{"formula": "short-circuited TiN(111)/ZrO2(001)/TiN(111) capacitor with a polar Pca2_1 film and Ti-terminated electrodes", "case": "8 cation planes thick, rock-salt TiN strained to fit the film, abrupt single-domain model, polarization counted from cubic fluorite, with 1/2 F added for each outermost cation at its top interface, polarized away from the top interface", "xc": "RPBE on r2SCAN+rVV10 geometries", "remark": "not checked against measurements; a band edge is near the Fermi level in r2SCAN+rVV10, so carriers may spill into the film", "internal electric field along the film normal (positive along the polarization) [MV/cm]": -2.5}
{"formula": "Zn-doped SiGe (F-43m, 7.3×10²⁰ cm⁻³, 3.12% of Ge sites substituted)", "case": "ordered alloy, periodic array of neutral dopants, at the undoped r2SCAN lattice, no spin-orbit coupling", "xc": "HSE06 on r2SCAN geometries", "remark": "not checked against measurements", "number of free holes per dopant atom": 2, "theoretical band gap E_g of the undoped host [eV]": 1.091}
{"formula": "monoclinic ZrO2", "sg": "P21/c", "case": "Mg on Zr's site next to Si on Zr's site, charge -1, spin 1/2, about C1 symmetry, nucleus: Zr with 7 O at 2.04 to 2.30 Å, 2.15 Å from the atom with the most spin", "xc": "DD-PBE0 on HSE06 geometries", "remark": "this charge is never the stable one", "⁹¹Zr nuclear quadrupole coupling constant (NQCC) [MHz]": -16.2, "spin density integrated over the atom's Voronoi cell [electrons]": -0.010}
{"formula": "bare θ-TaN(0001), ending in Ta", "case": "ordered monolayer of the carboxylic acid C5H10O2 (R-COOH → RCOO* + ½ H2, R = butyl), 4.48 molecules per nm², 1 per cell", "xc": "BEEF-vdW on rev-vdW-DF2 geometries", "remark": "this kind of calculation missed its lab check; such changes were mostly too negative; a carboxylate has bent over, and binds through its carbon too", "overlayer-induced change in work function ΔW [eV]": -2.28}
{"formula": "F at the (11-24)[1-100] symmetric tilt grain boundary in hcp Ru", "case": "substituting for Ru 0.8 Å from the boundary plane, one solute atom per 0.65 nm²", "xc": "r2SCAN", "remark": "this method missed its lab check", "segregation energy relative to a substitutional site in bulk Ru (negative = favorable segregation) [eV]": -1.88}
{"formula": "gallium zinc oxide (amorphous, 1 Ga per 5 Zn)", "case": "Zn atom (neighbours O at 1.96, 1.98 and 1.99 Å; H at 1.67 Å; nearest metal Zn at 2.96 Å; 1.67 Å from the defect) at interstitial H (charge -1; as H on metal; nearest metals Zn at 1.7 Å, Zn at 1.8 Å, Zn at 2.9 Å, Zn at 3.0 Å and Ga at 3.1 Å)", "xc": "r2SCAN", "remark": "such values missed their lab check; a learned potential made the glass; usually not the lowest form at this charge", "⁶⁷Zn C_Q [MHz]": 14.6, "asymmetry parameter η of the electric field gradient tensor": 0.13}
{"formula": "Ir1 Si1", "sg": "Pnma, #62", "case": "substitutional Be impurity at the Ir site (Be_{Ir}), rich limits set by the pure elements or spontaneous vacancies, ignoring other compounds", "xc": "RPBE on r2SCAN geometries", "remark": "not checked against measurements", "Be impurity formation energy in the Ir-rich limit, referenced to bulk Be [eV]": 0.93, "Be impurity formation energy in the Si-rich limit, referenced to bulk Be [eV]": -0.40}
{"formula": "Sn segregant at the coincidence interface between Ir(111) and β-Si3N4(0001)", "case": "one solute atom per 1.60 nm², matched at 25:3 surface cells, rotated by 30°, Si3N4 strained by 3.2% and 3.2%", "xc": "RPBE", "remark": "not checked against measurements; an idealized interface, with no sites tried inside the Si3N4", "minimum segregation energy over all sites, relative to a substitutional site in bulk Ir (negative if bound) [eV]": -1.50}
{"formula": "O1 Zn1", "sg": "P63mc, #186", "case": "wurtzite structure, in compression along [0001], other stresses relaxed", "xc": "r2SCAN", "remark": "not checked against measurements", "ideal compressive strength (first maximum of the true stress) [GPa]": 7.46, "nominal compressive strain at the stress maximum [%]": 8, "theoretical strength as a fraction of the modulus of elasticity E": 0.051}
{"formula": "antipolar orthorhombic Hf0.5Zr0.5O2 (space group Pbca) in which gadolinium substitutes for 12.5% of the cations and fluorine for 6.25% of the anions", "case": "stress-free, one quasi-random Hf14Zr14Gd4O60F4 cell", "xc": "r2SCAN+rVV10", "volume per cation site [Å³]": 34.32}
{"formula": "aqueous cleavage of the Ge-O bond of GeH2(GeH3)-OH (a cluster model of germanium) by acid hydrolysis with H3O⁺", "case": "3 further explicit waters, etchant at 1 mol/L, associative path", "xc": "LC-ωPBE-D3(BJ)/SMD//B3LYP-D4", "remark": "this method missed its lab check; the change with temperature is unreliable; rough, as its top isn't a saddle", "log10 of the Eyring rate constant per bond (s⁻¹) at 80 °C and 1 M etchant": 7.1, "log10 of the Eyring rate constant per bond (s⁻¹) at 160 °C and 1 M etchant": 6.6}
{"formula": "amorphous phase of In-Ga-Zn-O with 1:1:4 cation stoichiometry", "case": "In atom (bonded to 5 O at 2.04 to 2.30 Å), defect-free, quenched sample 5", "xc": "r2SCAN", "remark": "such values missed their lab check, which had only other elements; a learned potential made the glass", "C_Q (e²qQ/h) of ¹¹⁵In [MHz]": -79, "asymmetry parameter η of the electric field gradient tensor": 0.89}
{"formula": "A-type La2O3", "case": "substitutional Hf impurity at the La site next to an O-site vacancy (Hf_{La}–V_{O}), charge -3, spin 1, on the O site with 4 La at a mean 2.39 Å, about Cs symmetry, nucleus: La with 6 O at 2.38 to 3.01 Å, with the most spin", "xc": "r2SCAN on HSE06 geometries", "remark": "the ground state is unsure", "spin density integrated over the atom's Voronoi cell [electrons]": 0.388}
{"formula": "Si3 W5", "sg": "I4/mcm, #140", "case": "W5Si3-type structure, in shear on (110) along [1-11], other stresses relaxed", "xc": "r2SCAN", "strain perpendicular to the slip plane at a shear strain of 21% [%]": 3.4, "strain perpendicular to the slip plane at a shear strain of 22.8% [%]": 4.1, "strain perpendicular to the slip plane at a shear strain of 24.5% [%]": 4.8}
{"formula": "4H-SiC (P63mc) at a substitutional Te doping level of 3.8×10²⁰/cm³ (0.781% of C lattice sites)", "case": "periodic array of neutral dopants, site beside 4 Si (hexagonal), at the undoped r2SCAN lattice, site symmetry m", "xc": "r2SCAN", "remark": "not checked against measurements; another form is close in energy, and other methods may prefer it", "lattice strain Δc/c₀ at zero stress [%]": 0.276, "linear strain transverse to c on releasing the cell constraint [%]": 0.274, "lattice strain Δa/a_0 normalised by the number of dopant atoms per unit volume [Å³]": 7.26, "theoretical ΔE_g from dopant-induced strain only [eV]": 0.000}
{"formula": "hexagonal GaN", "case": "substitutional Fe impurity at the Ga site next to an interstitial Li atom (Fe_{Ga}–Li_{i}), charge 0, spin 2, about Cs symmetry", "xc": "PBEsol on HSE06 geometries", "total net spin on iron atoms [electrons]": 3.39, "total net spin on gallium atoms [electrons]": 0.12, "total net spin on lithium atoms [electrons]": 0.00, "total net spin on nitrogen atoms [electrons]": 0.49}
{"formula": "substitutional chlorine impurity (Cl_O) in amorphous Ga2O3", "case": "at an O site originally bonded to Ga at 1.86 Å, Ga at 1.86 Å, Ga at 1.91 Å", "xc": "HISS", "remark": "a learned potential made the glass; not checked against measurements; one site in one model", "Fermi level, counted upwards from the conduction band minimum, at which the ion takes two electrons and parts into a neutral O vacancy and a distant ion (charge +1) [eV]": -0.96}
{"formula": "B substituting for Si at the coincidence interface of C54 TiSi2(001) with N-terminated wurtzite AlN(000-1)", "case": "one solute atom per 0.79 nm², matched at 4:9 surface cells, rotated by 0.1°, AlN strained by 2.5% and 1.9%, with a the shortest axis and c the longest", "xc": "RPBE", "remark": "the same calculation in r2SCAN missed its lab check; an idealized interface, with no sites tried inside the AlN; a lower, rearranged form isn't counted; the conductor would break within itself first; the fracture surfaces are metastable", "free-surface minus interface segregation energy per solute atom (Rice-Wang, negative = embrittling), with the solute on the TiSi2 fracture surface [eV]": -0.18}
{"formula": "amorphous HfO2 on amorphous InGaZn4O7", "case": "O atom (bonded to 3 Zn at 1.94 to 2.08 Å and 1 In at 2.21 Å; 4.9 Å from the defect's centre; 3.3 Å into the amorphous InGaZn4O7 from the interface) at an O vacancy with added N (charge +2; spin moment 1 μB; 0.6 Å into the amorphous HfO2 from the interface) in a stack", "xc": "PBEsol ΔSCF on HSE06 geometries", "remark": "atoms' shifts narrowly missed their lab check; one small model of the interface; the mean of any spin-split line; includes a wider rearrangement of the stack", "change in the same atom's O 1s binding energy on introducing the defect [eV]": 0.49}
{"formula": "interstitial H near the amorphous SiO2/β-Ga2O3(010) interface", "case": "1.6 Å into the amorphous SiO2 from interface 2, bonded to 1 O at charge +1, bonded to 1 Ga at charge -1", "xc": "r2SCAN", "remark": "one site in one model; one charge is only metastable; the H stays a proton, with its electrons on the stack's own atoms; the same calculation in HSE06 missed its lab check", "(+1/0) CTL referenced to the VBM of β-Ga2O3 [eV]": 3.42}
{"formula": "V2AlC", "sg": "P63/mmc", "case": "Cr migration by the vacancy mechanism, on Al's site, paired with a vacancy of Al", "xc": "optB86b-vdW on r2SCAN geometries", "remark": "not checked against measurements", "vacancy–solute binding energy, positive for attraction [eV]": -0.03}
{"formula": "cubic Y2O3", "sg": "Ia-3", "case": "Al on Y's site next to Al on Y's site, in its lowest form at each charge", "xc": "HSE06", "remark": "the supercell may bias an open shell's anisotropy; unreliable, as a carrier is only weakly bound; not checked against measurements", "algebraically smallest eigenvalue of P_ij, the elastic dipole tensor, in the -1 charge state with E_F at the valence-band edge (positive if the crystal expands) [eV]": -24.4, "intermediate principal component of the defect elastic dipole in charge state -1, Fermi energy at the valence-band maximum, positive for a defect that expands the host [eV]": -17.6, "P_max(q = -1, E_F = E_VBM), largest eigenvalue of the elastic dipole tensor (positive = expansion) [eV]": -11.7}
{"formula": "non-crystalline SiO2 carrying 4.1 OH per nm² of surface", "case": "C atom (in C12H28HfO4; bonded to H, O and 2 C; C-O 1.41 Å, C-C 1.52 Å; one of 3 alike) of reacted Hf(OiPr)4 (split into C9H21HfO3 (on O) and C3H7O (on Si)), coverage 0.34 per nm²", "xc": "HSE06 ΔSCF on r2SCAN+rVV10 geometries", "remark": "not checked against measurements; one small patch, and a learned potential made the glass; the surface is metastable, as it has a lower form; other products may be lower", "core-level C 1s binding-energy shift (relative to C bonded to H, O and 2 C in gaseous Hf(OiPr)4) [eV]": -0.09}
{"formula": "InAlP2 (P-4m2) with 6.25% Se substitution for P (1.4×10²¹ cm⁻³)", "case": "ordered alloy, periodic array of neutral dopants, at the undoped r2SCAN lattice, no spin-orbit coupling", "xc": "HSE06 on r2SCAN geometries", "remark": "not checked against measurements; the sampled k-points may miss some valleys", "Fermi energy measured from the bottom of the conduction band [eV]": 0.421}
{"formula": "single Mo adatom at a densely packed step edge of V(110)", "xc": "transition-state theory on r2SCAN+rVV10 with PBEsol's prefactor", "remark": "this method missed its lab check on barriers; the adatom is metastable, as it's lower once it enters or rearranges the surface", "k_hop,down per path (T = 25 °C) [s⁻¹]": 1.7e-20, "k_hop,down per path (T = 100 °C) [s⁻¹]": 4.9e-14, "k_hop,down per path (T = 250 °C) [s⁻¹]": 1.1e-06, "k_hop,down per path (T = 400 °C) [s⁻¹]": 0.014}
{"formula": "substitutional Sb on Si sites at the MoSi2(110)/TaN(0001) interface (tetragonal MoSi2, N-terminated WC-type TaN)", "case": "one solute atom per 0.71 nm², matched at 4:9 surface cells, rotated by 0.1°, TaN strained by 2.8% and 2.5%", "xc": "RPBE", "remark": "not checked against measurements; an idealized interface, with no sites tried inside the TaN; the solute relaxes over 1 Å off that site", "minimum segregation energy over all sites, relative to a substitutional site in bulk MoSi2 (negative if bound) [eV]": -1.37}
{"formula": "O2 Ru1", "sg": "P42/mnm, #136", "case": "interstitial B diffusion", "xc": "RPBE on rescaled r2SCAN geometries", "remark": "not checked against measurements; run without spin, though r2SCAN would give the crystal moments", "diffusion barrier along [001] without ZPE correction [eV]": 1.21, "diffusion barrier along [001] with r2SCAN zero-point correction [eV]": 1.17}
{"formula": "Ga diffusion along the Σ11 (113)[1-10] symmetric tilt grain boundary in fcc Rh", "xc": "RPBE", "remark": "the same calculation in r2SCAN missed its lab check", "migration energy of the substitutional gallium–rhodium vacancy complex along [1-10] [eV]": 0.87, "migration energy of the substitutional gallium–rhodium vacancy complex along [33-2] [eV]": 1.57, "Ga interstitial(cy) migration barrier along [1-10] [eV]": 1.60, "Ga interstitial(cy) migration barrier along [33-2] [eV]": 1.73}
{"formula": "rhombohedral Bi2Se3", "sg": "R-3m, #166", "case": "substitutional Er impurity at the Bi site (Er_{Bi})", "xc": "r2SCAN+rVV10 with HSE06 band edges", "remark": "this method missed its lab check", "single stable charge state of the dopant [e]": 0.00}
{"formula": "amorphous In-Ga oxide (In:Ga = 1:1)", "case": "O atom (bonded to 1 In and 2 Ga; 3.26 Å from the defect) at an O vacancy (charge +2; the missing O was bonded to 3 Ga; nearest metals Ga at 2.0 Å, Ga at 2.2 Å, Ga at 2.3 Å, Ga at 3.2 Å and In at 3.5 Å)", "xc": "r2SCAN", "remark": "not checked against measurements; a learned potential made the glass; without the cell's charged background, about 0.2 eV higher per unit of positive charge; with the core hole its sign may differ", "initial-state O 1s core-level binding energy shift relative to the O average in the defect-free film [eV]": 0.23, "O 1s BE shift (initial state only, same atom, defective minus pristine) [eV]": 0.14}
{"formula": "V_O–NH complex near the a-SiO2/a-InGaZnO4 interface (model 2)", "case": "1.3 Å into the amorphous InGaZnO4 from interface 2", "xc": "HISS", "remark": "one site in one model; one charge is only metastable; the glass itself may hold the carrier; the passivant doesn't stay bonded at the defect; the defect moves or rebonds away from this site; a nearby site is lower; a lower state of another sort isn't counted; includes a wider rearrangement of the stack; an unsure charge correction; the same calculation in HSE06 missed its lab check", "+4/+3 trap level above the valence band edge of amorphous InGaZnO4 [eV]": 3.97}
{"formula": "the reaction Ti(CH3CH(CH3)O)2* → Ti(CH3CH(CH3)O)* + CH3CH(CH3)O* on Si/Ti-terminated C54-TiSi2(131) (axes a < b < c)", "xc": "harmonic transition-state theory on optB88-vdW//rev-vdW-DF2", "remark": "the same calculation in rev-vdW-DF2 missed its lab check on barriers", "log10 of the forward rate constant in s⁻¹ at 200 °C": -3.2, "log10 of the forward rate constant in s⁻¹ at 300 °C": -0.2, "log10 of the forward rate constant in s⁻¹ at 400 °C": 1.9, "base-10 logarithm of the per-site reverse rate constant in s⁻¹ at 300 °C and unit coverages": 8.2}